GGA-PBE run on hexagonal CdCaAsCl in P-6m2 finished: volume = 29.4 Å³ per atom
LDA run on tetragonal SrMgScCd in P4mm finished: volume = 25.7 Å³ per atom
GFN1-xTB (tight binding) run on monoclinic TiW2SnS8 in C2/m finished: volume = 18.5 Å³ per atom
r²SCAN run on orthorhombic Li2Pd3Pt9Cd2 in Fmm2 finished: volume = 15.1 Å³ per atom